| Compound | System | Functional | Remark | Result |
|---|---|---|---|---|
| dissociation of adsorbed MoHCl3 into adsorbed MoCl3 and H on Mo(110) | - | harmonic transition-state theory on optB88-vdW//rev-vdW-DF2 | the same calculation in rev-vdW-DF2 missed its lab check on barriers; further bonds break past the saddle | decadic logarithm of the forward rate coefficient in s⁻¹ at 200 °C 6.5; decadic logarithm of the forward rate coefficient in s⁻¹ at 300 °C 7.8; decadic logarithm of the forward rate coefficient in s⁻¹ at 400 °C 8.7; 300 °C reverse rate constant per site at unit coverages, log10(k/s⁻¹) 12.1 |
| CH2C(O)CHCO* + O* -> CHC(O)CHCO* + OH* on Ru (10-11) | - | harmonic transition-state theory on rev-vdW-DF2 | this method missed its lab check on barriers | log10 of the site-normalized forward rate constant in s⁻¹ at unit coverages, 200 °C -3.7; log10 of the site-normalized forward rate constant in s⁻¹ at unit coverages, 300 °C -0.7; log10 of the site-normalized forward rate constant in s⁻¹ at unit coverages, 400 °C 1.3; 300 °C reverse rate constant per site at unit coverages, log10(k/s⁻¹) 4.7 |
| the reaction SiH3N(CH3)2* → SiH2N(CH3)2* + H* on Si-terminated hexagonal MoSi2(10-11) | - | harmonic transition-state theory on r2SCAN+rVV10//rev-vdW-DF2 | the same calculation in rev-vdW-DF2 missed its lab check on barriers | decadic logarithm of the forward rate coefficient in s⁻¹ at 200 °C 6.9; decadic logarithm of the forward rate coefficient in s⁻¹ at 300 °C 7.6; decadic logarithm of the forward rate coefficient in s⁻¹ at 400 °C 8.2; log10 of the reactive sticking probability at 300 °C -3.8 |
| surface reaction Al(CH2CHCH2)I2_ads → AlI2_ads + CH2CHCH2_ads at the Al/Co-terminated (110) surface of CoAl | - | harmonic transition-state theory on rev-vdW-DF2 | this method missed its lab check on barriers; an adsorbate has partly split; close to its periodic image, so may depend on the cell's size; only an estimate, as no saddle converged | decadic logarithm of the forward rate coefficient in s⁻¹ at 200 °C 6.4; decadic logarithm of the forward rate coefficient in s⁻¹ at 300 °C 7.7; decadic logarithm of the forward rate coefficient in s⁻¹ at 400 °C 8.5 |
| decomposition of surface-bound CH3C(C)CH to surface-bound CH3CC and CH on aluminum-terminated RuAl(100) | - | harmonic transition-state theory on rev-vdW-DF2 | this method missed its lab check on barriers | decadic logarithm of the forward rate coefficient in s⁻¹ at 200 °C -3.4; decadic logarithm of the forward rate coefficient in s⁻¹ at 300 °C -0.4; decadic logarithm of the forward rate coefficient in s⁻¹ at 400 °C 1.7; 300 °C reverse rate constant per site at unit coverages, log10(k/s⁻¹) 6.4 |
| the reaction CH3N(CH3)CH2CN(CH3)CH3* + O* → CH3N(CH2)CH2CN(CH3)CH3* + OH* on Ni(111) | - | harmonic transition-state theory on r2SCAN+rVV10//rev-vdW-DF2 | the same calculation in rev-vdW-DF2 missed its lab check on barriers; close to its periodic image, so may depend on the cell's size | log10 of the site-normalized forward rate constant in s⁻¹ at unit coverages, 200 °C 1.7; log10 of the site-normalized forward rate constant in s⁻¹ at unit coverages, 300 °C 3.6; log10 of the site-normalized forward rate constant in s⁻¹ at unit coverages, 400 °C 5.0; 300 °C reverse rate constant per site at unit coverages, log10(k/s⁻¹) 3.1 |
| scission of surface-bound Co(CH3)Cl into surface-bound CoCl and CH3 on Co(0001) | - | harmonic transition-state theory on optB88-vdW//rev-vdW-DF2 | the same calculation in rev-vdW-DF2 missed its lab check on barriers | decadic logarithm of the forward rate coefficient in s⁻¹ at 200 °C 8.1; decadic logarithm of the forward rate coefficient in s⁻¹ at 300 °C 8.9; decadic logarithm of the forward rate coefficient in s⁻¹ at 400 °C 9.5; 300 °C reverse rate constant per site at unit coverages, log10(k/s⁻¹) 9.0 |
| the reaction W(CH3)2* → W(CH3)* + CH3* on W(110) | - | harmonic transition-state theory on r2SCAN+rVV10//rev-vdW-DF2 | the same calculation in rev-vdW-DF2 missed its lab check on barriers | decadic logarithm of the forward rate coefficient in s⁻¹ at 200 °C 4.8; decadic logarithm of the forward rate coefficient in s⁻¹ at 300 °C 6.2; decadic logarithm of the forward rate coefficient in s⁻¹ at 400 °C 7.2; 300 °C reverse rate constant per site at unit coverages, log10(k/s⁻¹) 6.6 |
| the reaction H2* → 2 H* on Al/Sc-terminated Al3Sc(111) precovered with 13.8 Al per nm² | 1.16 nm² cell | harmonic transition-state theory on RPBE//rev-vdW-DF2 | only an estimate, as no saddle converged | decadic logarithm of the forward rate coefficient in s⁻¹ at 200 °C 1.2; decadic logarithm of the forward rate coefficient in s⁻¹ at 300 °C 2.6; decadic logarithm of the forward rate coefficient in s⁻¹ at 400 °C 3.6; 300 °C reverse rate constant per site at unit coverages, log10(k/s⁻¹) 8.5; log10 of the reactive sticking probability at 300 °C -8.8 |
| decomposition of chemisorbed or physisorbed AlClI3 to surface-bound AlI3 and Cl on Al/Ir-terminated IrAl(110) | - | harmonic transition-state theory on optB88-vdW//rev-vdW-DF2 | the same calculation in rev-vdW-DF2 missed its lab check on barriers; a bond is so stretched that an adsorbate may be little more than its pieces; the path may rise further; the barrier may be far too high, as the path may not begin at the reactant's lowest pose; only an estimate, as no saddle converged | decadic logarithm of the forward rate coefficient in s⁻¹ at 200 °C -2.2; decadic logarithm of the forward rate coefficient in s⁻¹ at 300 °C 0.3; decadic logarithm of the forward rate coefficient in s⁻¹ at 400 °C 2.0 |
| formation of CH2NH2* and an adsorbed hydrogen atom from CH3NH2* on silicon-terminated C49-type TiSi2(021) (Miller indices for a < c < b) | - | harmonic transition-state theory on optB88-vdW//rev-vdW-DF2 | the same calculation in rev-vdW-DF2 missed its lab check on barriers | decadic logarithm of the forward rate coefficient in s⁻¹ at 200 °C 0.0; decadic logarithm of the forward rate coefficient in s⁻¹ at 300 °C 2.0; decadic logarithm of the forward rate coefficient in s⁻¹ at 400 °C 3.4; 300 °C reverse rate constant per site at unit coverages, log10(k/s⁻¹) -1.3; log10 of the reactive sticking probability at 300 °C -6.3 |
| dissociation of adsorbed CHCCHC into adsorbed CCHCC and H on Ir(211) | - | harmonic transition-state theory on optB88-vdW//rev-vdW-DF2 | the same calculation in rev-vdW-DF2 missed its lab check on barriers | decadic logarithm of the forward rate coefficient in s⁻¹ at 200 °C 2.6; decadic logarithm of the forward rate coefficient in s⁻¹ at 300 °C 4.5; decadic logarithm of the forward rate coefficient in s⁻¹ at 400 °C 5.8; 300 °C reverse rate constant per site at unit coverages, log10(k/s⁻¹) 4.9 |
| reaction of adsorbed Al(CH3)3 with adsorbed TiBr4 to give adsorbed Al(CH3)3Br and adsorbed TiBr3 on Al-terminated γ-TiAl(110) | - | harmonic transition-state theory on rev-vdW-DF2 | this method missed its lab check on barriers; the path may rise further; a much lower path may exist; only an estimate, as no saddle converged | log10 of the site-normalized forward rate constant in s⁻¹ at unit coverages, 200 °C -15.6; log10 of the site-normalized forward rate constant in s⁻¹ at unit coverages, 300 °C -10.7; log10 of the site-normalized forward rate constant in s⁻¹ at unit coverages, 400 °C -7.3; 300 °C reverse rate constant per site at unit coverages, log10(k/s⁻¹) -7.3 |
| surface dissociation step H2(ad) → 2 H(ad) on rhodium(111) with a pre-existing iodine coverage of 6.0 atoms per nm² | 1.01 nm² surface supercell | harmonic transition-state theory on r2SCAN+rVV10//rev-vdW-DF2 | the same calculation in rev-vdW-DF2 missed its lab check on clean surfaces' barriers; the slab's lower magnetic state isn't used | decadic logarithm of the forward rate coefficient in s⁻¹ at 200 °C 12.8; decadic logarithm of the forward rate coefficient in s⁻¹ at 300 °C 12.8; decadic logarithm of the forward rate coefficient in s⁻¹ at 400 °C 12.8; 300 °C reverse rate constant per site at unit coverages, log10(k/s⁻¹) 10.6; log10 of the reactive sticking probability at 300 °C, assuming no blocking by the layer 0.0 |
| the reaction Ni(NO)* → Ni* + NO* on Si-terminated NiSi2(111) | - | harmonic transition-state theory on r2SCAN+rVV10//rev-vdW-DF2 | the same calculation in rev-vdW-DF2 missed its lab check on barriers | decadic logarithm of the forward rate coefficient in s⁻¹ at 200 °C 4.7; decadic logarithm of the forward rate coefficient in s⁻¹ at 300 °C 5.8; decadic logarithm of the forward rate coefficient in s⁻¹ at 400 °C 6.6 |
| decomposition of chemisorbed or physisorbed CH3CHNCH3 to surface-bound CH3CNCH3 and H on Ni/Si-terminated NiSi(111) | - | harmonic transition-state theory on optB88-vdW//rev-vdW-DF2 | the same calculation in rev-vdW-DF2 missed its lab check on barriers | decadic logarithm of the forward rate coefficient in s⁻¹ at 200 °C 7.5; decadic logarithm of the forward rate coefficient in s⁻¹ at 300 °C 8.5; decadic logarithm of the forward rate coefficient in s⁻¹ at 400 °C 9.3; 300 °C reverse rate constant per site at unit coverages, log10(k/s⁻¹) 6.2; log10 of the reactive sticking probability at 300 °C 0.0 |
| the reaction TiH(CH3)Cl2* + H* → Ti(CH3)Cl2* + H2* on Al-terminated Al3Ti(110) | - | harmonic transition-state theory on optB88-vdW//rev-vdW-DF2 | the same calculation in rev-vdW-DF2 missed its lab check on barriers; the saddle is only one stage's, and another may be higher; DFT didn't follow the whole path | log10 of the site-normalized forward rate constant in s⁻¹ at unit coverages, 200 °C 3.4; log10 of the site-normalized forward rate constant in s⁻¹ at unit coverages, 300 °C 5.1; log10 of the site-normalized forward rate constant in s⁻¹ at unit coverages, 400 °C 6.4; 300 °C reverse rate constant per site at unit coverages, log10(k/s⁻¹) 6.6 |
| the reaction C2H4* → 2 CH2* on Si-terminated ZrSi2(021) (axes c < a < b) | - | harmonic transition-state theory on RPBE//rev-vdW-DF2 | - | decadic logarithm of the forward rate coefficient in s⁻¹ at 200 °C 4.8; decadic logarithm of the forward rate coefficient in s⁻¹ at 300 °C 6.3; decadic logarithm of the forward rate coefficient in s⁻¹ at 400 °C 7.3; 300 °C reverse rate constant per site at unit coverages, log10(k/s⁻¹) 4.2; log10 of the reactive sticking probability at 300 °C -6.4 |
| reaction Al(N(CH3)2)3* → Al(N(CH3)2)2* + N(CH3)2* on Al/Rh-terminated RhAl(110) precovered with 12.4 F per nm² | 1.77 nm² surface supercell | harmonic transition-state theory on r2SCAN+rVV10//rev-vdW-DF2 | the same calculation in rev-vdW-DF2 missed its lab check on clean surfaces' barriers; the surface itself rearranges; the layer rearranges into a higher form than its reference, and a lower one may exist; an adsorbed state may be short-lived; the layer has a lower arrangement that the search missed; the layer rearranges into a lower form than its reference; may include a further rebuilding of the surface; may be too fast, as any rise to the separated fragments isn't counted | decadic logarithm of the forward rate coefficient in s⁻¹ at 200 °C 8.6; decadic logarithm of the forward rate coefficient in s⁻¹ at 300 °C 9.2; decadic logarithm of the forward rate coefficient in s⁻¹ at 400 °C 9.7 |
| reaction cyclo[CCCHCHCH]* → CHCHCHCC* on Ni-terminated δ-Ni2Si(100) (axes b < a < c) | - | harmonic transition-state theory on rev-vdW-DF2 | this method missed its lab check on barriers | decadic logarithm of the forward rate coefficient in s⁻¹ at 200 °C -0.2; decadic logarithm of the forward rate coefficient in s⁻¹ at 300 °C 2.1; decadic logarithm of the forward rate coefficient in s⁻¹ at 400 °C 3.8; 300 °C reverse rate constant, log10(k/s⁻¹) 8.7 |
| the reaction MoH2Cp2* + H* → MoH2(Cp)* + CpH* on Si-terminated Mo3Si(110) | - | harmonic transition-state theory on rev-vdW-DF2 | this method missed its lab check on barriers; the saddle is only one stage's, and another may be higher; DFT didn't follow the whole path | log10 of the site-normalized forward rate constant in s⁻¹ at unit coverages, 200 °C 7.2; log10 of the site-normalized forward rate constant in s⁻¹ at unit coverages, 300 °C 8.3; log10 of the site-normalized forward rate constant in s⁻¹ at unit coverages, 400 °C 9.0; 300 °C reverse rate constant per site at unit coverages, log10(k/s⁻¹) -4.9 |
| the reaction SiH2F* → SiH2* + F* on Si-terminated PtSi(011) (axes b < a < c) | - | harmonic transition-state theory on rev-vdW-DF2 | this method missed its lab check on barriers | decadic logarithm of the forward rate coefficient in s⁻¹ at 200 °C 6.3; decadic logarithm of the forward rate coefficient in s⁻¹ at 300 °C 7.3; decadic logarithm of the forward rate coefficient in s⁻¹ at 400 °C 8.0; 300 °C reverse rate constant per site at unit coverages, log10(k/s⁻¹) 4.8 |
| Cu(CH3C(O)CHC(CH2)O)(P(CH3)3)(ads) → Cu(P(CH3)3)(ads) + CH3C(O)CHC(CH2)O(ads) on Cu(111) | - | harmonic transition-state theory on rev-vdW-DF2 | this method missed its lab check on barriers | decadic logarithm of the forward rate coefficient in s⁻¹ at 200 °C 8.2; decadic logarithm of the forward rate coefficient in s⁻¹ at 300 °C 8.9; decadic logarithm of the forward rate coefficient in s⁻¹ at 400 °C 9.4; 300 °C reverse rate constant per site at unit coverages, log10(k/s⁻¹) 12.8 |
| elementary step CH2NH2* → CHNH2* + H* on β-Mo2N(001) (Mo/N termination) | - | harmonic transition-state theory on optB88-vdW//rev-vdW-DF2 | the same calculation in rev-vdW-DF2 missed its lab check on barriers; the program warned about an electronic state | decadic logarithm of the forward rate coefficient in s⁻¹ at 200 °C 5.6; decadic logarithm of the forward rate coefficient in s⁻¹ at 300 °C 6.8; decadic logarithm of the forward rate coefficient in s⁻¹ at 400 °C 7.6 |
| the reaction NbF5* → NbF4* + F* on Si-terminated NbSi2(10-12) | - | harmonic transition-state theory on r2SCAN+rVV10//rev-vdW-DF2 | the same calculation in rev-vdW-DF2 missed its lab check on barriers | decadic logarithm of the forward rate coefficient in s⁻¹ at 200 °C 12.4; decadic logarithm of the forward rate coefficient in s⁻¹ at 300 °C 12.4; decadic logarithm of the forward rate coefficient in s⁻¹ at 400 °C 12.5; 300 °C reverse rate constant per site at unit coverages, log10(k/s⁻¹) 5.9; log10 of the reactive sticking probability at 300 °C 0.0 |
| decomposition of surface-bound Ta(CH3O)5 to surface-bound Ta(CH3O)4 and CH3O on aluminum-terminated Al3Ta(110) | - | harmonic transition-state theory on RPBE//rev-vdW-DF2 | no saddle, as the path falls straight to the products | decadic logarithm of the forward rate coefficient in s⁻¹ at 200 °C 3.3; decadic logarithm of the forward rate coefficient in s⁻¹ at 300 °C 4.7; decadic logarithm of the forward rate coefficient in s⁻¹ at 400 °C 5.7; 300 °C reverse rate constant per site at unit coverages, log10(k/s⁻¹) 4.6; log10 of the reactive sticking probability at 300 °C -4.3 |